PBE run on beta-Ge3N4 in P63/m finished: min. optical phonon freq. at Γ (imag. as negative) = 106.1 cm^-1
r2SCAN run on Ta2F in C2/m finished: volume per atom = 16 A^3/atom
MACE-MPA-0 (machine-learned potential) run on ZrGe3O8 in P2/m finished: min. optical phonon freq. at Γ (imag. as negative) = 124.6 cm^-1
GW (G0W0@PBE) run on SiGe in P3m1, P = 1 GPa finished: calculated E_gap = 0.9 eV; vs experimental value: Si0.5Ge0.5 (alloy, amorphous): optical gap = 1.45 eV (film, hydrogenated a-Si,Ge:H, about 50 at.% Ge, glow discharge, Tauc plot)